DFT results

Q: What does r²SCAN give for Hf2FeNi9 (P4/mmm, No. 123)?
A: The shear modulus μ is 98.9 GPa, the modulus of elasticity is 255 GPa, the Poisson's ratio (μ) is 0.29, the density is 10.8 g cm⁻³, the K is 202 GPa and the A^U is 0.41.

Q: What does r²SCAN give for Ba4Cu3SnO9 (Pm-3n, No. 223)?
A: The Cu–O nearest-neighbor distance is 1.92 Å, the Sn–O nearest-neighbor distance is 2.07 Å and the Ba–O nearest-neighbor distance is 2.82 Å.

Q: What does r²SCAN+U give for InCr2VO6 (R3)?
A: The total magnetic moment per atom is 0.00 Bohr magnetons per atom.

Q: What does r²SCAN+rVV10 give for C24H28B2CaN16O2 (P-1, No. 2)?
A: The C44 is 8.2 GPa, the C55 is 7.7 GPa, the C66 is 10.4 GPa, the C14 is -3.0 GPa, the C15 is 0.4 GPa and the C16 is 3.1 GPa.

Q: What does r²SCAN+rVV10 give for La4GeP2 (Cmcm, No. 63)?
A: The V_zz at the Ge nucleus is -6.77 ×10²¹ V/m², the η_Q(Ge) is 0.58, the Ge NQCC (absolute value) is 32.1 MHz, the highest nuclear quadrupole resonance frequency of germanium is 5.20 MHz, the V_zz at the P nucleus is 0.24 ×10²¹ V/m² and the η_Q(P) is 0.55.

Q: What does r²SCAN+rVV10 give for IrV3Te8 (C2/m, No. 12)?
A: The partial DOS of Ir 5d states at E_F per eV and Ir atom is 0.18, the partial DOS of V 3d states at E_F per eV and V atom is 0.66, the partial DOS of Te 5s states at E_F per eV and Te atom is 0.006 and the partial DOS of Te 5p states at E_F per eV and Te atom is 0.26.

Task: estimate the r²SCAN result for RbBeInF4 (P21/m).
Answer: Be–F nearest-neighbor distance 1.55 Å, In–F nearest-neighbor distance 2.33 Å and Rb–F nearest-neighbor distance 2.80 Å

Q: What does r²SCAN+rVV10 give for Li4IBrCl2 (Pmn2_1, No. 31)?
A: The average volume of lithium atoms by Bader partitioning is 3.8 Å³, the average volume of iodine atoms by Bader partitioning is 54.9 Å³, the average volume of bromine atoms by Bader partitioning is 44.5 Å³ and the average volume of chlorine atoms by Bader partitioning is 38.1 Å³.

Q: What does r²SCAN give for high-temperature Ru2Ge3?
A: The Ru–Ge nearest-neighbor distance is 2.39 Å.

Task: estimate the HSE result for K3PbCd2F9 (P-3m1).
Answer: theoretical lowest direct bandgap 5.36 eV, theoretical band gap including spin-orbit coupling 4.57 eV and theoretical direct band gap with SOC 5.15 eV

Task: estimate the r²SCAN result for Ni12Sn3Si (P4/mmm, No. 123).
Answer: theoretical band gap including spin-orbit coupling 0.00 eV

Task: estimate the r²SCAN result for Ba3BiO6 (R-3, No. 148).
Answer: O NQCC (absolute value) 3.90 MHz and highest nuclear quadrupole resonance frequency of oxygen 1.13 MHz